Within r²SCAN, V on AlN (0001) is found to have an interface energy per unit area of 2.21 J m⁻².

Within r²SCAN, α-FeSi₂ on 3C-SiC (110) is found to have an interface energy per unit area of 2.62 J m⁻².

Nb₃Rh on β-Ga₂O₃ (001) was studied in r²SCAN, where its interface energy per unit area equals -0.35 J m⁻².

Within r²SCAN, Cr on c-BN (110) is found to have an interface energy per unit area of 3.78 J m⁻².

Within r²SCAN, Pt₂Si on β-Ga₂O₃ (001) is found to have an interface energy per unit area of 1.57 J m⁻².

Ni3Sn4 on GaN(0001) was studied in r²SCAN, where its interface energy per unit area equals 1.39 J m⁻².

AuGa2 on β-Ga2O3(-201) was studied in r²SCAN, where its interface energy per unit area equals 0.95 J m⁻².

Within r²SCAN, LaRu2 on GaN(10-10) is found to have an interface energy per unit area of 0.48 J m⁻².

PtSb on Si(111) was studied in r²SCAN, where its interface energy per unit area equals -0.23 J m⁻².

Within r²SCAN, Ni₃Si on Si (100), with interfacial Ti is found to have an interface energy per unit area of 0.32 J m⁻².

ErAs on ZnTe (001) was studied in r²SCAN, where its interface energy per unit area equals 0.36 J m⁻².

Within r²SCAN, TiGe2 on CdS(000-1) is found to have an interface energy per unit area of 0.27 J m⁻².

YSn3 on ZnO(10-10) was studied in r²SCAN, where its interface energy per unit area equals -1.46 J m⁻².

NbSi₂ on InGaAs₂ (110) was studied in r²SCAN, where its interface energy per unit area equals 1.50 J m⁻².

Within r²SCAN, Ti₅Si₃ on Si (111), with interfacial Y is found to have an interface energy per unit area of 0.65 J m⁻².

Ni4B3 on 6H-SiC(0001) was studied in r²SCAN, where its interface energy per unit area equals 1.63 J m⁻².

Within r²SCAN, TaIr₃ on 4H-SiC (0001̄) is found to have an interface energy per unit area of 1.52 J m⁻².

ZrIr₃ on CdSe (0001) was studied in r²SCAN, where its interface energy per unit area equals 0.86 J m⁻².

Within r²SCAN, Pd₅In₃ on Ge (100) is found to have an interface energy per unit area of 0.62 J m⁻².

Within r²SCAN, TaPt₂ on diamond (111) is found to have an interface energy per unit area of 3.50 J m⁻².

Gd₃Si₅ on AlN (0001) was studied in r²SCAN, where its interface energy per unit area equals 1.84 J m⁻².

Ti₃Sb on H-terminated diamond (100) was studied in r²SCAN, where its interface energy per unit area equals 0.69 J m⁻².

Cr₃Si on CdSe (0001̄) was studied in r²SCAN, where its interface energy per unit area equals 1.67 J m⁻².

Within r²SCAN, Hf on β-Ga₂O₃ (100) is found to have an interface energy per unit area of -3.94 J m⁻².